compound & symmetry & system & measured & theory & remark & calculated band gap [eV] \\
\hline
Sc3ZnAl2 & P4/mmm, no. 123 & (110)-plane biaxial strain: -1.5% & - & HSEsol & - & 0.0 \\
CaZnAsF & P4/nmm, no. 129 & - & - & rev-vdW-DF2 & - & 1.1 \\
ordered In0.8Al0.2As0.8Sb0.2 & R3m, no. 160 & - & - & HSE06 & - & 0.5 \\
Cs2PbZn2Se3S & Cm & - & - & HSE06 & - & 2.1 \\
ordered Sn0.125Si0.875 & I-42m, no. 121 & (001)-plane biaxial strain: -1% & - & r²SCAN & - & 0.5 \\
Cu2CdGeSe2Te2 & Fmm2, no. 42 & - & - & LAK & - & 0.2 \\
Rh7Ga & Fm-3m, no. 225 & +1.6% uniaxial deformation along [001] & - & r²SCAN & - & 0.0 \\
Li3NbS3Te & R3m, no. 160 & +2% biaxial (0001) strain at constant perpendicular cell length & - & GLLB-SC & - & 3.7 \\
ZrTi2O6 & Cm, no. 8 & at 10 GPa & - & HSE06 & - & 4.8 \\
BeCdPo2 & Pmn21 & - & - & HISS+SOC & - & 0.4 \\
ordered Ga0.75Al0.25As0.5Sb0.5 & Pmm2, no. 25 & (100)-plane biaxial strain: +1.6% & - & HSE06 & - & 0.5 \\
Cs2ZrBr5Cl & Cm, no. 8 & - & - & DD-RSH-CAM & - & 5.5 \\
CaAuAs & P63mc & on the lattice of CaAuSb & - & GGA-PBEsol & - & 0.0 \\
K2LiBi & Cmcm & - & - & GGA-PBEsol & - & 0.4 \\
Mg4TeO3 & P6_3mc, no. 186 & - & - & DD-RSH-CAM & - & 4.3 \\
ordered Mg0.5Hg0.5SiAs1.5P0.5 & P1, no. 1 & - & - & HSE06 & - & 1.7 \\
PdAuIn2 & P-3m1 & +3% biaxial strain in the (0001) plane, other dimensions held & - & TPSS & - & 0.0 \\
Zr3Sn & P6_3/mmc, no. 194 & - & Zr3Sn (A15, Pm-3n): band gap 0 eV (a metal, no gap) & HSEsol & - & 0.0 \\
ordered Hg0.25Zn0.75S & P-43m, no. 215 & - & - & HLE17 & - & 2.3 \\
Li2Mg2SbBi & P4mm, no. 99 & - & - & LDA & - & 0.5 \\
MgMnCu4Si2S8 & Pm, no. 6 & - & - & DD-r2SCANH & - & 2.9 \\
ordered PbZr0.5Ti0.5O3 & Cm, no. 8 & (010)-plane biaxial strain: -4.5% & - & optB88-vdW & - & 2.2 \\
PNO & Cc, no. 9 & +3% biaxial (001) strain at constant perpendicular cell length & - & DSH & - & 8.5 \\
ordered GaAs0.2Sb0.8 & I-4m2, no. 119 & - & GaAs0.2Sb0.8 (alloy, F-43m): band gap 0.68 eV (polycrystal, 300 K, optical) & TPSS & doubtful: the gap is so narrow that the bands may be crossed or inverted & 0.0 \\